Computed values

[DFT-PBE] HfZrNbN3 (Imm2): energy of formation = -1.5 eV per atom
[DFT-PBEsol] Al3AsSb2 (P3m1), (11-20) slab, thickness t = 10.6 Å: electron affinity = 4.5 eV
[DFT-PBEsol] AlCu (R-3m), (10-10) slab, thickness t = 4.0 Å: density of states within about 0.2 eV of the Fermi level = 0.457 states/eV per atom
[DFT-r2SCAN] AlIn5P2As3Sb (P1), neutral vacancy on the P sublattice (next to 4 In), supercell size: 36 atoms: theoretical widest gap near the Fermi level = 0.345 eV, theoretical gap between filled and empty levels = 0.000 eV
[DFT-PBEsol] CoNi2Si6 (Immm), (001) slab, thickness t = 22.6 Å: work function = 4.9 eV
[DFT-PBE] hcp Zn (P63/mmc), (0001) surface, 7.0 Å film (remark: doubtful: it includes the strain energy of another functional's geometry): surface energy = 0.2 J/m² [measured: surface energy 0.4 J/m² (single crystal, (0001) face, 298 K, approximate value, cleavage)]
[DFT-PBE] In2CS (R3m), (11-20) slab, thickness t = 7.7 Å: theoretical band gap = 0.6 eV
[DFT-PBEsol] NbS2 (P42/mnm), (001) surface, 6.6 Å film: density of states within about 0.2 eV of the Fermi level = 0.657 states/eV per atom